First-principles data

When the reaction Ti(CH3CH(CH3)O)2(NH2)* + H* → Ti(CH3CH(CH3)O)(NH2)* + CH3CH(CH3)OH* on N/Ti-terminated TiN(100) is calculated with r2SCAN+rVV10//rev-vdW-DF2 (remark: this method puts whole depositions too far uphill), the reaction energy relative to isolated adsorbed species, without coadsorbate interactions is 1.37 eV. We ran RPBE//r2SCAN+rVV10 on the etch step (*Si)SiCl3 + Cl(g) → *Si• + SiCl4(g) (Cl• breaking the last Si-Si back bond; once the site has reacted with 2 HCl) on Si(111):H with one H per top Si (A = 1.15 nm² per surface cell) (remark: not checked against measurements; the path was followed in a higher electronic state) and found that its energy to desorb the gaseous product is -0.25 eV. When a surface Ni atom (bonded to 4 Si, and to Cl of the adsorbate; 0.1 Å above the adsorbate-free surface's top heavy atom) beside intact adsorbed Si2Cl6 on clean NiSi(010) slab (Miller indices referred to the Pnma cell with b shortest) (coverage 0.89 × 10¹⁴ cm⁻²) is calculated with r2SCAN+rVV10 (remark: the thin slab distorts; the surface is metastable, as it has a lower form; at best metastable, as a reacted form is lower), the d_min(Ni–Si) is 2.23 Å, the longest Ni–Si bond is 2.36 Å and the interatomic distance of the Ni-Cl bond (substrate to adsorbate) is 2.56 Å. When Si–N bond cleavage in SiH(NH2)2–NHSiH3 (cluster model of H-rich nitride or polysilazane) by H3PO4 in aqueous solution (3 additional explicit water molecules, 1 M etchant, associative mechanism) is calculated with B3LYP-D4/C-PCM (remark: this method missed its lab check; probably overstates the barrier, as another protonated group would leave first; ωB97M-V's Si-N barriers are far below those from measured etch rates), the free-energy increase ΔG at 25 °C between the two states identified by ωB97M-V as setting the barrier is 41.4 kJ mol⁻¹.